Simulation summary

Crystal, Space group, Functional, Calculated band gap [eV]
Ag₃ZnIn, "P1̄, #2", r2SCAN meta-GGA, 0.00
Zn₂₆SnTe₂₇, "P3m1, #156", HSE06 hybrid DFT, 2.01